Computed values

Rb2SnH6 (#225) by r2SCAN+SOC -> formation energy -0.07 eV atom⁻¹
LaSc2AlN4 (#47) by RPA@r2SCAN -> formation energy -1.45 eV atom⁻¹
ZrTiPd2Cu2Al2 (#115) by WC (remark: doubtful: it includes the strain energy of another functional's geometry) -> formation energy -0.59 eV atom⁻¹
Rb2TeS2 (#36) by PET-OMAD-S+D3(BJ) (machine-learned potential) -> formation energy -0.96 eV atom⁻¹
Co7Ge (#225) by r²SCAN -> formation energy 0.01 eV atom⁻¹
Sn2AsTe (#166) by optB86b-vdW -> formation energy -0.18 eV atom⁻¹
Hf2Zr2CN3 (#156) by HSE -> formation energy -1.55 eV atom⁻¹
Ag4SnSb (#123) by HSE -> formation energy 0.07 eV atom⁻¹
Ti3HfCu2 (P4/mmm) by PET-OMat-S (machine-learned potential) -> formation energy -0.04 eV atom⁻¹
ScTlGeCl6 (#149) by GGA-PBEsol -> formation energy -1.50 eV atom⁻¹
Co3Ag2Cu (#12) by PET-OMat-S (machine-learned potential) -> formation energy 0.28 eV atom⁻¹
InAlSe2 (#15) by GGA-PBEsol -> formation energy -0.64 eV atom⁻¹
CaScCo2Pb2 (#164) by r2SCAN+rVV10 -> formation energy -0.18 eV atom⁻¹
Hf2Ti3MoN6 (#164) by r2SCAN+rVV10 -> formation energy -1.69 eV atom⁻¹
LaInCu2O4 (#164) by SevenNet-l3i5+D3(BJ) (machine-learned potential) -> formation energy -1.66 eV atom⁻¹
TaNb2Pd3 (P4/mmm) by r²SCAN -> formation energy -0.30 eV atom⁻¹